crystal, case, method, remark, result
"monoclinic (P21/c) HfO2 with Y on 12.5% of the cation sites and compensating vacancies on 3.12% of the O sites, with the dopants filling adjacent cation planes in turn, normal to the polar phase's a axis", "stress-free, Hf28Y4O62 cell", r2SCAN+rVV10, -, mean static permittivity (at fixed strain) 16.8; lowest principal static permittivity (at fixed strain) 14.2; middle principal static permittivity (at fixed strain) 17.6; highest principal static permittivity (at fixed strain) 18.7
"yttrium-doped ZrO2, monoclinic P21/c polymorph, 6.25% cation-site substitution, 1.56% of O sites vacant as compensation", "clamped to the polar phase's (001) plane at +2% biaxial strain, in its own lowest orientation, one quasi-random Zr30Y2O63 cell", r2SCAN+rVV10, not checked against measurements, "mean static permittivity (at fixed strain) 19.2; static permittivity normal to the film (at fixed strain, with its long axis in the film's plane and its twofold axis in the film's plane) 21.5; mean optical permittivity 4.76; lowest principal static permittivity (at fixed strain) 16.6; middle principal static permittivity (at fixed strain) 19.6; highest principal static permittivity (at fixed strain) 21.5"
polar Pca2₁ orthorhombic HfO2, (001) film at -1% biaxial strain, r2SCAN, not checked against measurements, mean static permittivity (at fixed strain) 20.7; static permittivity normal to the film (at fixed strain) 21.3; mean optical permittivity 4.72; static permittivity along the long axis a (at fixed strain) 18.5; static permittivity along b (at fixed strain) 22.3; static permittivity along the polar axis c (at fixed strain) 21.3
"ZrO2 in the polar orthorhombic Pca2_1 structure with Ga replacing 6.25% and Sc replacing 6.25% of the cations, charge-balanced by vacancies on 3.12% of the O sites", "stress-free, one quasi-random Zr28Ga2Sc2O62 cell", r2SCAN+rVV10, the polar phase is strongly distorted; linear only in small fields, mean static permittivity (at fixed strain) 30.5; static permittivity along the long axis a (at fixed strain) 20.8; static permittivity along b (at fixed strain) 28.1; static permittivity along the polar axis c (at fixed strain) 42.5
rutile-type TiO2 with 2 substitutional Al on the Ti sublattice and 1 vacancy on the O sublattice per 16-formula-unit cell, "lowest arrangement found, (100) film clamped to the lattice of RuO2, space group P1, the ideal rutile cell's axes, single domain at 0 K and fixed strain", r2SCAN+rVV10 with PBEsol's Born charges and ε∞, "this method missed its lab check; the rutile cell can't hold a distortion that may lower it; the cell is polar, so this may be a frozen ferroelectric's response; undoped rutile TiO2 comes out much too soft", mean static permittivity 74.7; static permittivity normal to the film 68.5; static permittivity along a 68.3; static permittivity along b 66.7; static permittivity along c 89.1
P42/nmc tetragonal Hf0.5Zr0.5O2 containing 6.25% germanium on the metal sites, "clamped to the polar phase's (111) plane at +1% biaxial strain, in its own lowest orientation, one quasi-random Hf15Zr15Ge2O64 cell", r2SCAN, "the same calculation in r2SCAN+rVV10 missed its lab check; the tetragonal cell is distorted, and is tetragonal only on average", "mean static permittivity (at fixed strain) 35.6; static permittivity normal to the film (at fixed strain, with its fourfold axis at about 55° to the film's normal) 38.9; lowest principal static permittivity (at fixed strain) 19.5; middle principal static permittivity (at fixed strain) 40.8; highest principal static permittivity (at fixed strain) 46.5"
m-phase ZrO2 with P21/c symmetry, "clamped to the polar phase's (111) plane at -1% biaxial strain, in its own lowest orientation", PBEsol, not checked against measurements; the monoclinic phase is strongly distorted, "mean static permittivity (at fixed strain) 24.1; static permittivity normal to the film (at fixed strain, with its long axis at about 55° to the film's normal, its twofold axis at about 55° to the film's normal and the normal within its acute angle) 22.5; mean optical permittivity 5.29; lowest principal static permittivity (at fixed strain) 17.6; middle principal static permittivity (at fixed strain) 23.7; highest principal static permittivity (at fixed strain) 31.0"
"Al+Ta co-substituted HfO2 with the tetragonal P42/nmc structure (cation-site fractions: 6.25% Al, 6.25% Ta)", "clamped to the polar phase's (001) plane at +2% biaxial strain, in its own lowest orientation, one quasi-random Hf28Al2Ta2O64 cell", r2SCAN+rVV10, "this method missed its lab check; the tetragonal cell is distorted, and is tetragonal only on average", "mean static permittivity (at fixed strain) 31.9; static permittivity normal to the film (at fixed strain, with its fourfold axis in the film's plane) 32.6; lowest principal static permittivity (at fixed strain) 16.8; middle principal static permittivity (at fixed strain) 32.4; highest principal static permittivity (at fixed strain) 46.4"
anatase TiO2 with 4 In for Ti and 2 O vacancies in 8 formula units, "lowest arrangement found, stress-free, space group C2/m, the ideal anatase cell's axes a ≤ b, single domain at 0 K and fixed strain", r2SCAN+rVV10 with PBEsol's Born charges and ε∞, this method missed its lab check; the anatase cell is partly reconstructed, mean static permittivity 13.7; static permittivity along a 11.1; static permittivity along b 14.1; static permittivity along c 15.8
rutile TiO2 with 1 Ti replaced by Ga and 1 interstitial hydrogen in a supercell of 16 formula units, "lowest arrangement found, stress-free, space group P1, the ideal rutile cell's axes a ≤ b, single domain at 0 K and fixed strain", r2SCAN+rVV10 with PBEsol's Born charges and ε∞, "this method missed its lab check; the rutile cell can't hold a distortion that may lower it; functionals disagree over twofold along one direction; the cell is polar, so this may be a frozen ferroelectric's response; undoped rutile TiO2 comes out much too soft", mean static permittivity 192; static permittivity along a 134; static permittivity along b 158; static permittivity along c 284
"barium-doped Hf0.5Zr0.5O2, monoclinic P21/c polymorph, 6.25% cation-site substitution, 3.12% of O sites vacant as compensation", "clamped to the polar phase's (111) plane at +2% biaxial strain, in its own lowest orientation, one quasi-random Hf15Zr15Ba2O62 cell", PBEsol, not checked against measurements, "mean static permittivity (at fixed strain) 20.8; static permittivity normal to the film (at fixed strain, with its long axis at about 55° to the film's normal, its twofold axis at about 55° to the film's normal and the normal within its obtuse angle) 21.8; mean optical permittivity 5.22; lowest principal static permittivity (at fixed strain) 17.4; middle principal static permittivity (at fixed strain) 22.2; highest principal static permittivity (at fixed strain) 22.8"
rutile-type TiO2 with 2 substitutional Sc on the Ti sublattice and 1 vacancy on the O sublattice per 8-formula-unit cell, "lowest arrangement found, (001) film at +2% biaxial strain, space group Imm2, the ideal rutile cell's axes a ≤ b, single domain at 0 K and fixed strain", PBEsol, the same calculation in r2SCAN+rVV10 missed its lab check; undoped rutile TiO2 comes out much too soft, mean static permittivity 51.9; static permittivity normal to the film 40.0; static permittivity along a 57.8; static permittivity along b 57.8; static permittivity along c 40.0